Calculations on a neutral vacancy on the Hf sublattice (VHf) (site 2 of 3) in Hf3S5Se (P3m1, no. 156) (36-atom cell, from the pure elements) with r2SCAN+D3(BJ) yield a defect formation enthalpy ΔH_f of 9.99 eV.
Calculations on Li2CaSi (P4/mmm, no. 123) with PBEsol+D3(BJ) (remark: doubtful) yield a near-Fermi-level density of states (DOS, window half-width ≈ 0.2 eV) of 0.673 states/eV per atom.
Calculations on the (100) surface of InAl2PAs2 (Imm2) (8.2 Å film) with PBE yield a VBM depth below vacuum of 5.30 eV.
Calculations on a slab cut parallel to the (111) plane of TiCo3 (about 8 Å thick, with Rh for the outermost Co) with r2SCAN (remark: doubtful) yield a WF of 5.01 eV.